Calculated properties

Crystal	Theory	Result
O2 on a Pt(111)-supported Rh monolayer precovered with 3/4 ML of oxygen	the mean of r2SCAN and BEEF-vdW	O2 dissociation barrier 0.48 eV; O2 dissociative adsorption energy -2.91 eV; work function before O2 arrives 6.63 eV
O migration along Si⁰–Si²⁺–O at the Si(001)/SiO2 interface (model A, entry 30, Si–Si distance 2.39 Å, Si–O–Si angle 141°)	HSE	energy change in the hop 5.31 eV; migration barrier 5.82 eV
O hopping along C(for Si²⁺)-CH2(for O)-Si⁴⁺ at a Si(001)/SiO2 interface, model B (across 30: Si-O-Si 160°)	PET-MAD (a learned potential)	energy change in the hop -1.61 eV; migration barrier 1.73 eV
O2 on Pt(111) precovered with 1/4 ML O	r2SCAN (VASP)	O2 dissociation barrier 0.53 eV; O2 dissociative adsorption energy -1.06 eV; work function before O2 arrives 5.91 eV